Computed values

r2SCAN+rVV10 predicts that the etch step (*Si)3Si(CH3) + HF(g) → (*Si)3SiF + CH4(g) (HF replacing CH3) on Si(111), with one CH3 on each top Si atom (1.15 nm² cell) has a ZPE correction to Ea (adsorbed state → TS) of -0.06 eV, a ZPE(TS) − ZPE(separated reactants) of -0.02 eV, a ZPE correction to the reactant adsorption energy of 0.04 eV and a zero-point vibrational energy (ZPVE) correction to the reaction energy, with reactants and products at infinite separation of 0.03 eV.